Simulation summary

PBEsol gives SnFe<sub>3</sub>Y<sub>3</sub> (#63) a density of 6.772 g cm⁻³, a mean distance to the closest neighbouring atom of 2.525 Å, a lattice parameter a of 4.192 Å, a cell length b of 10.05 Å, a c of 12.87 Å and an average Fe-site bond length (first coordination sphere) of 2.103 Å. PBEsol gives Mn2CoNi4 (Imm2) (remark: doubtful) a density of 9.092 g cm⁻³, a mean distance to the closest neighbouring atom of 2.435 Å, a lattice parameter a of 2.454 Å, a cell length b of 3.496 Å, a c of 17.18 Å and a mean bond length between the Mn site and its 12 nearest neighbours of 2.461 Å. r2SCAN gives Ge2SnSSe2 (Imm2) a density of 5.176 g cm⁻³, a mean distance to the closest neighbouring atom of 2.616 Å, a lattice parameter a of 3.893 Å, a cell length b of 5.752 Å, a c of 13.01 Å and a mean bond length between the Ge site and its 6 nearest neighbours of 2.891 Å. r2SCAN gives Sn<sub>3</sub>CdSe<sub>4</sub> (#166) (25% unlike-species pairs, R3m ordering) a density of 6.206 g cm⁻³, a mean distance to the closest neighbouring atom of 2.955 Å, a lattice parameter a of 4.216 Å and a c of 81.83 Å. r2SCAN predicts that AuTiF<sub>6</sub> (#225) has a density of 4.302 g cm⁻³, a mean distance to the closest neighbouring atom of 1.920 Å, a lattice parameter a of 8.213 Å and a mean bond length between the Ti site and its 6 nearest neighbours of 1.876 Å. r2SCAN predicts that ordered CuGaSe<sub>0.5</sub>Te<sub>1.5</sub> (#42) has a density of 5.839 g cm⁻³ and a mean distance to the closest neighbouring atom of 2.485 Å. r2SCAN gives InB<sub>3</sub>P<sub>2</sub>Sb<sub>2</sub> (#35) a density of 4.985 g cm⁻³, a mean distance to the closest neighbouring atom of 2.086 Å, a lattice parameter a of 6.447 Å, a cell length b of 7.493 Å, a c of 6.244 Å and a mean bond length between the B site and its 4 nearest neighbours of 2.250 Å. HSE06 predicts that In<sub>2</sub>AsPO<sub>6</sub> (#160) has a density of 4.613 g cm⁻³, a mean distance to the closest neighbouring atom of 1.787 Å, a lattice parameter a of 5.741 Å, a c of 16.33 Å and an average In-site bond length (first coordination sphere) of 2.157 Å. HSE06 predicts that InAl3As4 (Pc) has a density of 4.266 g cm⁻³, a mean distance to the closest neighbouring atom of 2.470 Å, a lattice parameter a of 7.074 Å, a cell length b of 8.176 Å, a c of 7.071 Å and an interaxial angle β in the conventional cell of 109.4 °. r2SCAN predicts that Ta<sub>2</sub>PdO<sub>6</sub> (#113) has a density of 8.621 g cm⁻³, a mean distance to the closest neighbouring atom of 1.934 Å, a lattice parameter a of 4.751 Å and a c of 9.633 Å. PBEsol gives Ga<sub>6</sub>Zn<sub>2</sub>Y (#191) a density of 6.542 g cm⁻³, a mean distance to the closest neighbouring atom of 2.669 Å, a lattice parameter a of 7.823 Å, a c of 3.055 Å and a mean bond length between the Zn site and its 14 nearest neighbours of 3.006 Å. r2SCAN predicts that ordered GaAs<sub>0.75</sub>Sb<sub>0.25</sub> (#215) has a density of 5.360 g cm⁻³, a mean distance to the closest neighbouring atom of 2.493 Å, a lattice parameter a of 5.787 Å and a mean bond length between the Sb site and its 4 nearest neighbours of 2.589 Å. r2SCAN predicts that Ir<sub>3</sub>Fe (#194) (remark: not the ground state) has a density of 18.97 g cm⁻³, a mean distance to the closest neighbouring atom of 2.666 Å, a lattice parameter a of 5.425 Å, a c of 4.345 Å and a mean bond length between the Fe site and its 12 nearest neighbours of 2.689 Å. In the lab, Ir3Fe (chengdeite, Pm-3m) shows a density of 19.3 g/cm³ (X-ray density). r2SCAN+rVV10 predicts that RhSeBr (#156) has a density of 6.500 g cm⁻³, a mean distance to the closest neighbouring atom of 2.492 Å, a lattice parameter a of 3.576 Å and a mean bond length between the Se site and its 3 nearest neighbours of 2.426 Å. r2SCAN gives Pt<sub>6</sub>Sc<sub>2</sub>B (#225) a density of 15.42 g cm⁻³, a mean distance to the closest neighbouring atom of 2.280 Å, a lattice parameter a of 8.181 Å and an average Pt-site bond length (first coordination sphere) of 2.104 Å. PBEsol gives Re<sub>5</sub>Mo<sub>3</sub> (#123) a density of 17.00 g cm⁻³, a mean distance to the closest neighbouring atom of 2.681 Å, a lattice parameter a of 3.098 Å, a c of 12.41 Å and an average Re-site bond length (first coordination sphere) of 2.840 Å. PBEsol predicts that Li2MgBeN2 (R3m) has a density of 2.417 g cm⁻³, a mean distance to the closest neighbouring atom of 1.873 Å, a lattice parameter a of 3.308 Å, a c of 16.36 Å and a mean bond length between the Be site and its 10 nearest neighbours of 2.133 Å. PBEsol predicts that MgCaPH (#166) has a density of 2.210 g cm⁻³, a mean distance to the closest neighbouring atom of 2.259 Å, a lattice parameter a of 4.181 Å, a c of 28.70 Å and an average Mg-site bond length (first coordination sphere) of 1.903 Å. r2SCAN predicts that Al<sub>3</sub>Cu<sub>3</sub>Ru (#160) has a density of 6.614 g cm⁻³, a mean distance to the closest neighbouring atom of 2.562 Å, a lattice parameter a of 2.762 Å, a c of 42.48 Å and a mean bond length between the Ru site and its 12 nearest neighbours of 2.664 Å. PBEsol predicts that ordered Hg<sub>0.75</sub>Zn<sub>0.25</sub>S (#38) has a density of 6.927 g cm⁻³, a mean distance to the closest neighbouring atom of 2.439 Å, a lattice parameter a of 4.049 Å, a cell length b of 8.148 Å, a c of 11.56 Å and a mean bond length between the S site and its 4 nearest neighbours of 2.496 Å. r2SCAN predicts that Ga<sub>7</sub>As<sub>4</sub>Sb<sub>3</sub> (#146) has a density of 5.425 g cm⁻³, a mean distance to the closest neighbouring atom of 2.500 Å, a lattice parameter a of 10.97 Å, a c of 10.16 Å and a mean bond length between the Ga site and its 4 nearest neighbours of 2.542 Å. PBEsol gives Ga<sub>5</sub>Mn<sub>2</sub>Sc (#139) (↑↓↑↓ spin stacking of (110) planes) a density of 7.047 g cm⁻³ and a mean distance to the closest neighbouring atom of 2.572 Å. HSE06 predicts that Li2SnTe3 (Cm) (Cm order) has a density of 4.407 g cm⁻³, a mean distance to the closest neighbouring atom of 2.675 Å, a lattice parameter a of 7.836 Å, a cell length b of 13.66 Å, a c of 7.644 Å and an interaxial angle β in the conventional cell of 108.3 °. PBEsol gives AlAuTe<sub>2</sub> (#122) a density of 6.745 g cm⁻³, a mean distance to the closest neighbouring atom of 2.660 Å, a lattice parameter a of 6.210 Å, a c of 12.24 Å and a mean bond length between the Au site and its 4 nearest neighbours of 2.708 Å.